First-principles data

Compound, Space group, System, Functional, Result
trigonal Ti4Au2N3(0001), "P-3m1, trigonal", -, r2SCAN, γ_surf 0.99 J m-2
tetragonal Pd2SrAs2(105), "I4/mmm, tetragonal", -, PBEsol, γ_surf 0.78 J m-2
trigonal Hf2NaN3, "P-3m1, trigonal", -, PBEsol, ρ_calc 9.39 g cm⁻³; E_hull (compound itself excluded from the hull) -98 meV/atom
Zr10ON10, P1, -, r2SCAN, V/N 12.5 Å³/atom
tetragonal MgLaPO, "P4/nmm, tetragonal", -, HSE06, heat of formation -2.16 eV/atom
monoclinic ordered LiGa0.25Al0.75O2, "C2, monoclinic", -, an optimally tuned hybrid (PBE-based), optimally tuned short-range exact-exchange fraction 33.8 %; mean-square spread of the Wannier orbital chosen for optimal tuning 0.93 Å²
tetragonal Nb4TiSi2Sb, "I4/mcm, tetragonal", -, r2SCAN, E_hull (compound itself excluded from the hull) -6 meV/atom; D(EF) 0.46 per eV per atom
CaMo2SiO4(PO4)2, C2/c, (10-1) surface, r2SCAN+rVV10, γ_surf 1.04 J m-2